Simulation summary

amorphous In-Zn oxide (In:Zn = 1:5), Zn atom (bonded to 5 O at 1.94 to 2.21 Å), defect-free, quenched sample 4 by r²SCAN with semicore states (remark: such values missed their lab check; a learned potential made the glass) -> ⁶⁷Zn quadrupole coupling C_Q (eQV_zz/h) -17.6 MHz
amorphous In-Zn oxide (In:Zn = 2:1), Zn atom (bonded to 4 O; 2.73 Å from the defect) at an O vacancy (charge +2; the missing O was bonded to 2 In and 1 Zn; nearest metals Zn at 1.5 Å, In at 2.1 Å, Zn at 2.7 Å, In at 2.9 Å and Zn at 3.1 Å) by HSE06 on r²SCAN geometries (remark: such values missed their lab check; a learned potential made the glass) -> ⁶⁷Zn quadrupole coupling C_Q (eQV_zz/h) -14.7 MHz